La-Pb compound LaPb (space group I4₁/amd, No. 141), (001) surface, 22.1 Å thin film by r2SCAN => work function φ 2.87 eV
In-Sn compound In₄Sn₅ (space group C2/m, No. 12), (010) surface, 9.6 Å thin film by PBEsol => work function φ 4.03 eV
ScRhAu2 (space group I4/mmm), (100) surface, 7.8 Å film by PBEsol => work function φ 4.40 eV
Y-Pd-Ni-In compound YPdNiIn, (110) thin film, thickness ≈ 9 Å by r2SCAN => work function φ 3.41 eV
Au-Cu-Sn compound Au₂CuSn₄ (space group C2/m, No. 12), (001) surface, 5.9 Å thin film by HSE06 (remark: doubtful) => work function φ 4.23 eV
Sr-Au-Ag compound SrAuAg (space group P6̄m2, No. 187), (112̄0) surface, 9.4 Å thin film by PBEsol (remark: doubtful) => work function φ 3.46 eV
Li2PtAl (space group F-43m), (110) surface, 12.7 Å film by LDA => work function φ 4.09 eV
Ag-In-Sn compound Ag₈In₂Sn (space group C2/m, No. 12), (100) surface, 14.3 Å thin film by LDA => work function φ 4.46 eV
Y-Zr-Zn compound YZr₅Zn₆ (space group Immm, No. 71), (001) surface, 14.1 Å thin film by HSE06 => work function φ 4.13 eV
Au-In-Bi compound AuInBi (space group P6₃mc, No. 186), (112̄0) surface, 9.0 Å thin film by PBEsol (remark: doubtful) => work function φ 3.95 eV
V-Cr compound VCr₇ (space group I4/mmm, No. 139), (100) surface, 6.0 Å thin film by vdW-DF2 => work function φ 5.09 eV
ordered Hf₀.₈Zr₀.₂C(110) (space group I4/mmm, No. 139), 9.2 Å thin film by HSE12s => work function φ 4.14 eV